At the r2SCAN meta-GGA level, a neutral O self-interstitial (O_i) in NbCaSi2O7 [C2, #5] (simulation box of 33 atoms) shows a largest host-atom relaxation distance of 0.533 Å.

According to HSE06 hybrid DFT, a neutral Se self-interstitial (Se_i) in Cd5PbS3Se3 [Cm, #8] (simulation box of 36 atoms) has a largest host-atom relaxation distance of 1.515 Å.

According to r2SCAN meta-GGA, the neutral H interstitial (H_i) in Zn4Y3Sr [P4/mmm, #123] (simulation box of 32 atoms) has a largest host-atom relaxation distance of 0.079 Å.

At the DFT (PBEsol) level, a neutral Se-on-Au antisite (2-fold site) in ScAuOSe [P21] (32-atom cell) (remark: doubtful: a reported test of magnetic order or of stability may not show what is said of it) shows a largest host-atom relaxation distance of 1.469 Å.

At the r2SCAN meta-GGA level, the neutral N interstitial (N_i) in CuRh2Ge [Fm-3m, #225] (simulation box of 32 atoms) shows a largest host-atom relaxation distance of 0.525 Å.

According to DFT (PBEsol), a neutral Tl self-interstitial (Tl_i) in Tl3La5 [C2/c, #15] (simulation box of 32 atoms) has a largest host-atom relaxation distance of 1.157 Å.

At the r2SCAN meta-GGA level, the neutral B interstitial (B_i) in Al5CuHf [P4/mmm, #123] (simulation box of 28 atoms) shows a largest host-atom relaxation distance of 0.152 Å.

At the r2SCAN meta-GGA level, a neutral Zn vacancy (site 1 of 2) in TaPd5Zn4 [P4/mmm] (40-atom cell) shows a largest host-atom relaxation distance of 0.095 Å.

At the r2SCAN meta-GGA level, a neutral Ca monovacancy (VCa) in CuIrCa2N [P4/mmm, #123] (simulation box of 30 atoms) shows a largest host-atom relaxation distance of 1.196 Å.

At the r2SCAN meta-GGA level, a neutral Ba interstitial in Ba2Mg4Sn3Sb [P-4m2] (30-atom cell) shows a largest host-atom relaxation distance of 1.281 Å.

According to r2SCAN meta-GGA, a neutral Ag self-interstitial (Ag_i) in SnCuAg2Se4 [I-4, #82] (simulation box of 32 atoms) has a largest host-atom relaxation distance of 0.310 Å.

According to r2SCAN meta-GGA, the neutral He interstitial (He_i) in Mg3Rb2GeP4 [C222, #21] (simulation box of 30 atoms) has a largest host-atom relaxation distance of 0.274 Å.

According to r2SCAN meta-GGA, a neutral Te self-interstitial (Te_i) in Th7Te12 [P-6, #174] (simulation box of 38 atoms) (remark: doubtful: the result may have an error that comes from the set-up or the analysis) has a largest host-atom relaxation distance of 2.218 Å.

According to r2SCAN meta-GGA, a neutral O interstitial in La5SnGe2 [Fmmm] (32-atom cell) has a largest host-atom relaxation distance of 0.264 Å.

At the r2SCAN meta-GGA level, a neutral Ag self-interstitial (Ag_i) in Ag6La2Ca [P6/mmm, #191] (simulation box of 27 atoms) shows a largest host-atom relaxation distance of 1.350 Å.

According to DFT (PBEsol), the neutral Cu interstitial (Cu_i) in Ge7S2Se2Te3 [Cm, #8] (simulation box of 56 atoms) has a largest host-atom relaxation distance of 0.239 Å.